1. Co3Cu2Mo2Rh (space group C222): SevenNet-l3i5 (machine-learned potential) bulk modulus 234 GPa